Computed values

[HSE] interstitial O near the interface of amorphous ZrO2 on amorphous SiO2, 0.6 Å into the amorphous ZrO2 from interface 1, bonded to 2 O at charge +2, bonded to 2 Si + 1 Zr at charge -2 (remark: one site in one model; a metastable level; the defect moves or rebonds away from this site; this method missed its lab check): ε(+1/0) − E_VBM, a-ZrO2 = 1.57 eV, E_CBM(a-ZrO2) − ε(+1/0) = 3.49 eV, ε(+1/0) − E_VBM, a-SiO2 = 2.33 eV, E_CBM(a-SiO2) − ε(+1/0) = 5.14 eV
[HISS] interstitial-type O defect near the boundary of non-crystalline ZrO2 on non-crystalline Al2O3, interface 1, depth 2.7 Å into a-ZrO2, CN(Al) = 1 and CN(O) = 1 for charge +2, CN(Al) = 3 for charge -2 (remark: one site in one model; a metastable level in HSE06; includes a wider rearrangement of the stack; the defect moves or rebonds away from this site; not converged with the cell's size; its depth differs with its charge; the same calculation in HSE06 missed its lab check): ε(0/-1) − E_VBM, a-ZrO2 = 2.89 eV